Relaxed structures from a DFT study of these cases:
- bulk polar (Pca21) Hf0.5Zr0.5O2; ordered alloy, stress-free
- bulk bcc W; stress-free
- a shorted capacitor of polar (Pca21) Hf0.5Zr0.5O2 (001) between W(110) electrodes; 8 cation planes thick, ordered alloy, bcc W strained to fit the film, abrupt single-domain model

They can include metastable forms, forms that only their symmetry keeps from distorting, and reference structures, such as a clean host or a free molecule. Many lattices were held, and may come from another functional. Learned potentials proposed many of the starting structures, and made any amorphous part.

A periodic stack of film and electrode (24 Hf, 97 O, 55 W and 24 Zr atoms), relaxed in r2SCAN+rVV10 with its third lattice vector free:
200
Lattice="5.2453 0 0 0.0046 15.1053 0 -0.4209 3.6819 31.812" pbc="T T T"
Hf 5.114 9.993 0.027
O 3.368 10.935 0.519
O 3.397 0.911 0.629
O 0.766 6.57 0.561
O 0.771 1.524 0.733
O 0.81 11.608 0.722
O 3.452 5.939 0.756
O 1.405 8.939 1.047
O 4.033 8.569 1.142
O 4.043 13.571 1.113
O 1.393 14.075 1.13
O 4.011 3.491 1.159
O 1.365 4.004 1.159
Hf 0.159 7.552 2.399
Zr 2.76 9.994 2.379
Hf 0.225 12.667 2.444
Zr 2.809 15.05 2.431
Hf 0.173 2.579 2.466
Zr 2.791 4.886 2.496
O 4.569 10.886 2.968
O 2.059 11.79 2.981
O 1.906 6.611 3.111
O 4.574 0.896 3.19
O 1.949 1.632 3.161
O 4.555 5.909 3.194
O 1.188 8.968 3.62
O 3.863 3.539 3.73
O 1.212 3.944 3.735
O 3.821 8.57 3.667
O 3.932 13.649 3.683
O 1.285 14.095 3.699
Hf 5.006 9.863 4.873
O 0.67 11.742 4.918
Zr 2.574 12.723 4.93
Zr 2.45 2.571 5.031
Hf 5.063 4.905 5.014
Zr 2.427 7.589 4.979
Hf 5.119 14.977 5.011
O 3.241 10.933 5.566
O 3.305 0.82 5.653
O 0.696 1.555 5.743
O 3.28 5.876 5.655
O 0.653 6.609 5.689
O 3.975 8.596 6.234
O 1.365 8.93 6.19
O 4 3.539 6.267
O 1.355 3.951 6.265
O 0.529 11.302 6.297
O 4.069 13.613 6.285
O 1.388 13.907 6.281
Zr 2.744 4.983 7.543
Hf 0.123 7.679 7.511
Zr 2.692 10.059 7.497
Zr 2.75 15.052 7.542
Hf 0.142 2.629 7.561
Hf 0.106 12.778 7.733
O 1.92 1.679 8.198
O 4.514 5.974 8.207
O 1.883 6.703 8.196
O 4.525 16.032 8.23
O 4.42 11.068 8.328
O 1.879 11.751 8.336
O 3.826 3.616 8.797
O 1.175 4.023 8.797
O 3.783 8.678 8.768
O 1.141 9.076 8.759
O 3.799 13.723 8.852
O 1.195 14.16 8.853
Zr 2.415 2.668 10.084
Hf 5.026 5.007 10.063
Zr 2.396 7.701 10.065
Hf 4.996 10.027 10.074
Zr 2.405 12.708 10.15
Hf 5.019 15.087 10.117
O 0.618 1.704 10.728
O 3.246 5.962 10.696
O 0.618 6.727 10.731
O 0.594 11.765 10.749
O 3.252 16.043 10.746
O 3.255 10.991 10.798
O 3.967 3.637 11.328
O 1.327 4.052 11.323
O 3.96 8.642 11.336
O 1.319 9.085 11.342
O 3.969 13.703 11.366
O 1.314 14.118 11.366
Hf 0.119 2.681 12.58
Zr 2.744 5.031 12.599
Hf 0.136 7.713 12.605
Zr 2.757 10.041 12.64
Hf 0.117 12.724 12.621
Zr 2.745 15.073 12.625
O 1.888 1.721 13.211
O 4.561 5.952 13.203
O 1.925 6.784 13.208
O 1.923 11.815 13.198
O 4.538 16.051 13.241
O 4.559 10.974 13.252
O 1.19 4.048 13.846
O 3.834 3.612 13.866
O 3.859 8.631 13.893
O 1.207 9.096 13.931
O 3.828 13.683 13.879
O 1.179 14.126 13.887
Zr 2.39 2.613 15.098
Hf 5.015 4.972 15.077
Hf 5.014 10.039 15.149
Zr 2.367 12.766 15.132
Hf 4.999 15.078 15.118
Zr 2.403 7.717 15.155
O 3.256 5.942 15.628
O 3.206 10.985 15.614
O 0.607 6.742 15.668
O 0.599 11.792 15.656
O 3.191 15.969 15.665
O 0.585 16.793 15.766
O 3.904 3.659 16.444
O 1.301 3.953 16.377
O 3.902 8.735 16.445
O 3.937 13.665 16.425
O 1.228 14.18 16.45
O 1.265 9.023 16.586
Hf 0.08 2.714 17.611
Zr 2.667 5.004 17.603
Hf -0.013 7.579 17.562
Zr 2.722 10.203 17.594
Hf 0.136 12.761 17.611
Zr 2.788 14.912 17.692
O 2.089 12.133 17.917
O 0.738 5.749 18.034
O 4.711 10.879 17.964
O 3.317 6.88 18.059
O 4.09 16.357 18.122
O 1.447 16.442 18.51
W 0.706 5.425 20.03
W 4.873 10.875 20.022
W 2.106 12.362 20.015
W 3.187 6.887 20.079
W 1.31 2.73 20.18
W 3.632 4.073 20.204
W 4.426 13.692 20.206
W 1.513 15.06 20.196
W 4.041 16.438 20.173
W 0.245 8.224 20.343
W 2.566 9.573 20.34
W -0.236 3.402 22.349
W 2.143 4.786 22.336
W 0.677 12.982 22.335
W 4.524 6.132 22.363
W 1.654 7.472 22.386
W 4.03 8.9 22.398
W 1.164 10.315 22.388
W 3.544 11.651 22.36
W 3.046 14.372 22.354
W 0.209 15.763 22.364
W 2.601 17.12 22.375
W 3.556 4.074 24.559
W 0.694 5.438 24.559
W 3.088 6.825 24.556
W 0.221 8.213 24.564
W 2.582 9.582 24.582
W -0.278 10.956 24.58
W 2.127 12.331 24.568
W 4.51 13.699 24.562
W 1.637 15.062 24.575
W 4.027 16.44 24.584
W 1.177 17.816 24.562
W 4.517 6.137 26.736
W -0.281 3.397 26.813
W 2.106 4.751 26.754
W 1.64 7.501 26.752
W 4.012 8.894 26.794
W 1.158 10.274 26.799
W 3.542 11.605 26.809
W 0.678 12.982 26.775
W 3.066 14.364 26.777
W 0.221 15.785 26.802
W 2.593 17.128 26.796
W 3.023 6.725 28.844
W 0.262 8.239 28.847
W 1.731 15.02 28.84
W 3.507 4.159 28.898
W 4.567 13.714 28.899
W 0.596 5.442 29.018
W 2.601 9.483 29.033
W -0.361 10.807 29.047
W 2.072 12.189 29.007
W 1.148 17.921 29.008
W 4.015 16.348 29.056
O 3.834 12.373 30.347
O 0.969 13.654 30.255
O 2.974 17.867 30.375
O 0.27 7.008 30.534
O 2.872 7.894 30.56
O 0.196 17.047 30.608
Zr 1.989 6.263 31.732
Hf 4.617 8.553 31.718
Zr 2.029 16.325 31.714
Zr 2.115 11.172 31.771
Hf 4.668 18.697 31.754
